Simulation summary

wurtzite MgTe (ε$_{biax}$ = -1.5% in the (0001) plane) was studied in LDA, where its E(ε) − E(0) equals 2.955 meV atom⁻¹ and its mean in-plane normal stress in the tension-positive convention equals -0.966 GPa. Within PET-MAD-S 1.6 (machine-learned potential), SnC (P63mc) (-2.4% uniaxial strain along [1-100]) is found to have an E(ε) − E(0) of 6.580 meV atom⁻¹ and a tension-positive uniaxial stress of -5.441 GPa. Within PBE, LaY$_5$O$_9$ (Cm) (ε$_{biax}$ = +1.6% in the (001) plane) is found to have an E(ε) − E(0) of 5.432 meV atom⁻¹ and a mean in-plane normal stress in the tension-positive convention of 3.798 GPa. Within rigid-ion Morse (force field), ordered Ge$_{0.5}$Si$_{0.5}$O$_2$ (Cmmm) (-2.4% axial strain in the [001] direction) is found to have an E(ε) − E(0) of 7.261 meV atom⁻¹ and a tension-positive uniaxial stress of -11.19 GPa. NbMoAs$_2$ (Pmm2) (ε$_{biax}$ = +1% in the (010) plane) was studied in PET-OMAD-S (machine-learned potential), where its E(ε) − E(0) equals 2.185 meV atom⁻¹ and its mean in-plane normal stress in the tension-positive convention equals 2.042 GPa. Within PBE, Ni2GeSi (Pmn21) (+3% biaxial strain in the (001) plane) (remark: doubtful) is found to have an E(ε) − E(0) of 14.46 meV atom⁻¹. GaP (R-3m) (ε$_{biax}$ = +1% in the (11-20) plane) was studied in PBE, where its E(ε) − E(0) equals 1.963 meV atom⁻¹ and its mean in-plane normal stress in the tension-positive convention equals 1.625 GPa. Within LAK, a sheet of GeSe (uniaxial strain of -0.8% in the sheet plane, transverse to the shortest primitive vector) is found to have an E(ε) − E(0) of 0.449 meV atom⁻¹ and a uniaxial membrane stress (negative in compression) of -0.292 N/m.